Computed values

| crystal | space group | case | functional | remark | result | lab value |
|---|---|---|---|---|---|---|
| GaSn$_2$ | Fm-3m | - | PBEsol | - | heat of formation 0.08 eV atom⁻¹ | - |
| ZrSi3O8 | Fmm2 | - | r2SCAN | - | electron effective mass m* 0.74 mₑ | - |
| CCu$_3$Se | Amm2 | - | PBEsol | - | D(E) averaged from about 0.2 eV below to about 0.2 eV above E$_F$ 0.497 states/eV per atom | - |
| As$_2$Be$_2$Ca | P-3m1 | -2% [0001] uniaxial strain | r2SCAN | without LO-TO splitting | highest Γ-point phonon frequency 492 cm^-1 | - |
| Al$_2$CoTa | P4/mmm | - | PBE | - | D(E) averaged from about 0.2 eV below to about 0.2 eV above E$_F$ 0.675 states/eV per atom; Fermi velocity averaged over the Fermi surface 3.810 10⁵ m/s | - |
| NiPtSi$_2$ | Pmn2$_1$ | +3% [010] uniaxial strain | vdW-DF-cx | - | D(E) averaged from about 0.2 eV below to about 0.2 eV above E$_F$ 0.299 states/eV per atom; E(ε) − E(0) 5.881 meV atom⁻¹; uniaxial stress (tension positive) 4.134 GPa | - |
| Ag$_3$Au$_3$Sn$_2$ | R3m | - | PBEsol | - | density 12.92 g/cm^3; average distance from each atom to its closest neighbor 2.864 angstrom; lattice parameter a 4.718 angstrom; c 23.04 angstrom; first-shell ⟨d⟩ at the Au site 3.034 angstrom | - |
| BaSrTiRuO6 | P4mm | -1.5% biaxial strain in the (110) plane | CHGNet 0.3.0 (machine-learned potential) | - | atomic volume 12.7 Å³/atom | - |
| ErPbZn | F-43m | +3% biaxial strain parallel to (001) | SevenNet-l3i5 (machine-learned potential) | not the ground state | atomic volume 25.4 Å³/atom | - |
| BiNaO$_6$Ti$_2$ | P4mm | +0.5% biaxial strain parallel to (001) | LDA | - | E(ε) − E(0) 0.353 meV atom⁻¹; average in-plane normal stress (+ tensile, − compressive) 1.029 GPa | - |
| Al$_2$LaLuO$_6$ | R32 | +1.2% biaxial strain parallel to (0001) | RPBE | - | calculated direct band gap 5.002 eV | - |
| TiMoAl6 | P4/mmm | +2% uniaxial strain along [001], other dimensions held | PBE | - | average distance from each atom to its closest neighbor 2.697 angstrom; shortest bond length from Al to its first coordination sphere 2.697 angstrom; maximum first-shell Al–neighbour separation r$_{max}$ 2.892 angstrom | - |
| defect chalcopyrite ZnGa2Se4 | I-4 | - | GLLB-SC | - | calculated direct band gap 2.599 eV | band gap = 2.2 eV (defect chalcopyrite, 298 K, approximate) |
| Au$_7$Fe | I4/mmm | - | PBEsol | - | magnetization M 0.00 μB per atom | - |
| SeTe$_2$Zn$_3$ | P3m1 | - | Stillinger-Weber (force field) | - | elastic constant C$_{44}$ 22.29 GPa | - |
| α-N$_4$Si$_3$ | P31c | +0.75% biaxial strain parallel to (0001) | PET-OMAD-S (machine-learned potential) | - | E(ε) − E(0) 1.736 meV atom⁻¹; average in-plane normal stress (+ tensile, − compressive) 3.434 GPa | - |
| AuIn$_2$Sb$_3$ | Imm2 | - | PBEsol | without LO-TO splitting | highest Γ-point phonon frequency 172 cm^-1 | - |
| MgO$_4$Sn$_3$ | P4mm | - | LDA | - | electron effective mass m* 0.49 mₑ | - |
| AlBa$_2$O$_6$Ta | P4/mmm | -1% biaxial strain parallel to (100) | PBEsol | - | E(ε) − E(0) 3.035 meV atom⁻¹; average in-plane normal stress (+ tensile, − compressive) -3.532 GPa | - |
| BaO$_3$Ti | Amm2 | -1.5% [001] uniaxial strain | PBEsol | - | frequency of the lowest Γ-point optical mode (negative values denote imaginary frequencies) -144.9 cm^-1; mean clamped-ion dielectric constant 6.219; isotropically averaged refractive index n(λ → ∞) 2.494 | unstrained BaO3Ti (P4mm): electronic permittivity = 5.76 (approximate, square of visible refractive index 2.4); unstrained BaO3Ti (orthorhombic, Amm2): refractive index = 2.395 (at 589 nm, least principal value) |
| Cu$_3$Ir$_3$V$_2$ | P-4m2 | - | PET-OMat-S (machine-learned potential) | - | atomic volume 13.2 Å³/atom | - |
| TaNbW2S8 | P-6m2 | - | LDA | - | heat of formation -1.11 eV atom⁻¹ | - |
| Si2GeN4 | P21/m | +2.4% biaxial strain in the (100) plane, other dimensions held | HSE06@PBE | - | calculated band gap 4.57 eV | - |
| Ge$_3$O$_8$Zr | Pm | - | PBE | - | calculated direct band gap 3.373 eV | - |
| FO$_2$Ta | P4$_2$/mmc | -0.8% biaxial strain parallel to (100) | GLLB-SC | - | calculated direct band gap 4.870 eV | unstrained FO2Ta (Pm-3m): optical gap = 4.1 eV (powder, diffuse reflectance) |
| CdPb$_2$Sn$_3$Te$_6$ | P4/mmm | -1% [110] uniaxial strain | MACE-MPA-0 (machine-learned potential) | - | atomic volume 32.8 Å³/atom | - |
| MgZn3O4 | P3m1 | +0.8% uniaxial strain along [1-100] | LDA | - | electron effective mass m* 0.21 mₑ | - |
| BaO$_6$SnZr$_2$ | Pmm2 | - | PBE | - | calculated direct band gap 3.075 eV | - |
| CuGaSTe | R3m | +2% [0001] uniaxial strain | PBEsol | doubtful; without LO-TO splitting | highest Γ-point phonon frequency 359 cm^-1 | - |
| rocksalt CTa | Fm-3m | - | r2SCAN | - | density 14.37 g/cm^3; average distance from each atom to its closest neighbor 2.234 angstrom; lattice parameter a 4.468 angstrom; average nearest-neighbor distance at the 6-coordinate Ta site 2.234 angstrom | density = 14.5 g/cm³ (fcc), a = 4.46 Å (fcc) |
| CuGa$_2$InO$_4$ | P-6m2 | - | PBEsol | - | atomic volume 11.8 Å³/atom | - |
| KLaSe$_6$Ti$_2$ | P4/mmm | - | r2SCAN | - | D(E) averaged from about 0.2 eV below to about 0.2 eV above E$_F$ 0.246 states/eV per atom | - |